First-principles data

Task: estimate the r²SCAN, of the electrons alone, at long wavelengths result for Ac₈Y₇TmO₂₄ (P1).
Answer: birefringence 0.035 and refractive index 2.027

Task: estimate the r²SCAN, of the electrons alone, at long wavelengths result for CuMg2AlS4 (Pmn21).
Answer: birefringence 0.049 and refractive index 2.171

Task: estimate the r²SCANh, of the electrons alone, at long wavelengths result for α-NbBiO₄.
Answer: birefringence 0.065 and refractive index 2.287

Q: What does r²SCAN+U, of the electrons alone, at long wavelengths give for V₂O₅ (Cc)?
A: The birefringence is 0.416 and the refractive index is 2.263.
Measurements on V2O5 (Pmmn) find a refractive index of 2.42.